[HSE06 on r2SCAN geometries] amorphous Ga-Zn mixed oxide with a molar Ga-to-Zn ratio of 1:5, Zn atom (bonded to 4 O at 1.91 to 2.18 Å), defect-free, melt-quenched sample 4 (remark: such values missed their lab check; a learned potential made the glass; the sign means little, as η is near 1): ⁶⁷Zn NMR quadrupolar coupling parameter C_Q = -25.5 MHz
[r²SCAN] amorphous In-Ga-Zn oxide (In:Ga:Zn = 2:1:3), Zn atom (bonded to 4 O and 1 H; to 4 O without the defect; 1.73 Å from the defect) at interstitial H (charge -1; as H on metal; nearest metals Zn at 1.6 Å, Zn at 1.7 Å, Ga at 2.5 Å, Zn at 2.5 Å and Ga at 3.0 Å) (remark: such values missed their lab check; a learned potential made the glass; usually not the lowest form at this charge): ⁶⁷Zn NMR quadrupolar coupling parameter C_Q = -19.1 MHz, electric field gradient asymmetry parameter = 0.76